DFT results

When an O atom (bonded to 2 In and 1 Ga; 3.91 Å from the defect) at interstitial H (charge -1; as H on metal; nearest metals In at 1.9 Å, In at 2.1 Å, In at 3.0 Å, Zn at 3.3 Å and Ga at 3.6 Å) in amorphous phase of In-Ga-Zn-O with 4:2:3 cation stoichiometry is calculated with HSE06 on r2SCAN geometries (remark: such values missed their lab check; a learned potential made the glass; usually not the lowest form at this charge), the C_Q (e²qQ/h) of ¹⁷O is 4.87 MHz. We ran HSE06 on r2SCAN geometries on an O atom (bonded to 1 In, 1 Ga and 1 Zn; 3.72 Å from the defect) at an O vacancy (charge 0; the missing O was bonded to 1 Ga and 2 Zn; nearest metals Ga at 1.6 Å, Zn at 1.7 Å, Zn at 2.1 Å, Zn at 2.9 Å and Ga at 3.0 Å) in low-density amorphous InGaZnO4 (5.24 g/cm³) (remark: such values missed their lab check; a learned potential made the glass; includes a lasting rearrangement of the glass) and found that its C_Q (e²qQ/h) of ¹⁷O is 5.43 MHz. We ran r²SCAN on an O atom (bonded to 2 In and 1 Zn; 2.89 Å from the defect) at an O vacancy holding one H (charge -1; as H on metal; the missing O was bonded to 2 Ga and 1 Zn; nearest metals Ga at 1.7 Å, Ga at 1.9 Å, Zn at 2.4 Å, Ga at 2.6 Å and Ga at 3.7 Å) in amorphous phase of In-Ga-Zn-O with 2:1:1 cation stoichiometry (remark: such values missed their lab check; a learned potential made the glass; the structure isn't a minimum in HSE06; metals trap two of the electrons, and in HSE06 such forms are almost never as stable as charge +1) and found that its C_Q (e²qQ/h) of ¹⁷O is 4.89 MHz and its electric-field-gradient (EFG) asymmetry η is 0.43. We ran LAK on r2SCAN geometries on an O atom (neighbours Ga at 1.83 Å (which has 5 O), Zn at 1.83 Å (4 O), Ga at 1.85 Å (4 O); 2.98 Å from the defect) at an O vacancy holding one H (charge +1; as H on metal; the missing O was bonded to 3 Ga; nearest metals Ga at 1.9 Å, Ga at 2.4 Å, Ga at 2.6 Å, Ga at 3.0 Å and Zn at 3.3 Å) in non-crystalline Ga-Zn oxide of metal composition Ga:Zn = 2:1 (remark: such values missed their lab check; a learned potential made the glass; includes a lasting rearrangement of the glass) and found that its C_Q (e²qQ/h) of ¹⁷O is 6.09 MHz and its electric-field-gradient (EFG) asymmetry η is 0.09. When an O atom (bonded to 3 In and 1 Zn; 2.26 Å from the defect) at interstitial H (charge -1; as a hydroxyl; nearest metals Zn at 2.3 Å, In at 2.4 Å, In at 2.7 Å, In at 2.8 Å and In at 3.0 Å) in amorphous In-Ga-Zn oxide (In:Ga:Zn = 3:1:2) is calculated with r²SCAN (remark: such values missed their lab check; a learned potential made the glass; metals trap two of the electrons, and in HSE06 such forms are almost never as stable as charge +1; includes a lasting rearrangement of the glass), the C_Q (e²qQ/h) of ¹⁷O is 1.13 MHz and the electric-field-gradient (EFG) asymmetry η is 0.84. When an O atom (bonded to 2 In and 2 Zn; 3.41 Å from the defect) at an O vacancy (charge 0; the missing O was bonded to 1 In and 3 Zn; nearest metals Zn at 1.7 Å, Zn at 1.9 Å, In at 2.2 Å, Zn at 2.4 Å and Zn at 3.1 Å) in non-crystalline In-Zn oxide of metal composition In:Zn = 1:3 is calculated with HSE06 on r2SCAN geometries (remark: such values missed their lab check; a learned potential made the glass; it may ionize in a larger cell), the C_Q (e²qQ/h) of ¹⁷O is 0.86 MHz. When an O atom (bonded to 3 In and 1 Ga; 2.73 Å from the defect) at an O vacancy holding two H (charge +2; as one H on metal and a hydroxyl; the missing O was bonded to 4 In; nearest metals In at 2.1 Å, In at 2.2 Å, In at 2.3 Å, In at 2.6 Å and In at 3.6 Å) in non-crystalline In-Ga oxide of metal composition In:Ga = 2:1 is calculated with r²SCAN (remark: such values missed their lab check; a learned potential made the glass), the C_Q (e²qQ/h) of ¹⁷O is 2.84 MHz and the electric-field-gradient (EFG) asymmetry η is 0.23. When an O atom (bonded to 1 Ga and 2 Zn at 1.76 to 1.97 Å) in amorphous Ga-Zn oxide (Ga:Zn = 1:1) (defect-free, quenched sample 2) is calculated with r2SCAN with semicore states (remark: such values missed their lab check; a learned potential made the glass), the C_Q (e²qQ/h) of ¹⁷O is 4.35 MHz. When an O atom (bonded to 2 In and 1 Ga; 3.58 Å from the defect) at interstitial H (charge -1; as a hydroxyl; nearest metals Zn at 2.2 Å, In at 2.4 Å, In at 2.6 Å, Ga at 2.7 Å and Zn at 3.2 Å) in amorphous phase of In-Ga-Zn-O with 4:1:1 cation stoichiometry is calculated with LAK on r2SCAN geometries (remark: such values missed their lab check; a learned potential made the glass; the structure isn't a minimum in HSE06; metals trap two of the electrons, and in HSE06 such forms are almost never as stable as charge +1; includes a lasting rearrangement of the glass), the C_Q (e²qQ/h) of ¹⁷O is 3.96 MHz. We ran LAK on r2SCAN geometries on an O atom (bonded to 3 In and 1 Ga; 2.80 Å from the defect) at interstitial H (charge -1; as a hydroxyl; nearest metals Ga at 2.3 Å, In at 2.4 Å, In at 2.6 Å, Zn at 2.7 Å and In at 2.9 Å) in amorphous phase of In-Ga-Zn-O with 2:1:2 cation stoichiometry (remark: such values missed their lab check; a learned potential made the glass; metals trap two of the electrons, and in HSE06 such forms are almost never as stable as charge +1) and found that its C_Q (e²qQ/h) of ¹⁷O is -2.55 MHz. When an O atom (bonded to 4 In; 2.86 Å from the defect) at an O vacancy (charge +2; the missing O was bonded to 3 In; nearest metals In at 2.0 Å, In at 2.3 Å, In at 2.7 Å, In at 3.2 Å and In at 3.3 Å) in non-crystalline In-Zn oxide of metal composition In:Zn = 5:1 is calculated with LAK on r2SCAN geometries (remark: such values missed their lab check; a learned potential made the glass), the C_Q (e²qQ/h) of ¹⁷O is -1.48 MHz. We ran r²SCAN on an O atom (bonded to 1 In, 1 Ga and 2 Zn; 2.79 Å from the defect) at an O vacancy holding one H (charge -1; as H on metal; the missing O was bonded to 1 In and 3 Zn; nearest metals Zn at 1.6 Å, Zn at 1.8 Å, In at 2.0 Å, Zn at 2.2 Å and Zn at 3.1 Å) in amorphous In-Ga-Zn oxide (In:Ga:Zn = 5:1:6) (remark: such values missed their lab check; a learned potential made the glass; it may ionize in a larger cell; metals trap two of the electrons, and in HSE06 such forms are almost never as stable as charge +1) and found that its C_Q (e²qQ/h) of ¹⁷O is 2.20 MHz and its electric-field-gradient (EFG) asymmetry η is 0.29.